Calculated properties

- Er2STe (space group R3m), (01-12) surface: r2SCAN adsorption energy of intact H$_{2}$ (r²SCAN) -0.30 eV
- cesium erbium iron selenide CsErFeSe$_{3}$ (space group Cmcm, #63), (130) surface plane: r2SCAN E$_{surf}$ 0.31 J/m²
- molybdenum cobalt phosphide MoCoP$_{2}$ (space group P6$_{3}$/mmc, #194): PBEsol magnetic moment 0.00 μ_B/atom
- intermetallic GdTl (space group P4/mmm, #123): r2SCAN bulk modulus B 57 GPa